DFT results

Calculations on LaPtNiSi [R3m] with DFT-LDA yield a ΔH_f of -0.86 eV atom⁻¹.
Calculations on Pb₄Se₅S₃ [Cm] with r2SCAN meta-GGA yield a mean atomic volume of 28.5 Å³ per atom.